Simulation summary

Task: estimate the r²SCAN result for Ca4 O1 S3 (Pmn2_1).
Answer: volume 25.1 Å³ per atom

Q: What does HSE06+SOC give for the Al0.1875Ga0.8125As0.0625Sb0.9375–gallium antimonide heterointerface, coherently strained to (001)-oriented GaSb?
A: The electron barrier from the first layer into the second is -0.0465 eV, the hole barrier from the first layer into the second is -0.103 eV, the calculated first layer's gap is 0.738 eV and the calculated second layer's gap is 0.589 eV.

Task: estimate the r²SCAN+rVV10 with HSE06 band edges result for calcium selenide (100) covered by ruthenium diselenide (100).
Answer: valence offset (film less substrate) 0.260 eV and conduction offset (film less substrate) -1.36 eV

Q: What does r²SCAN+rVV10 give for PdCoO2 (0001) on PbBi2S4 (001), fit 2?
A: The shortest distance across is 2.23 Å and the interface dipole is 0.0577 eV.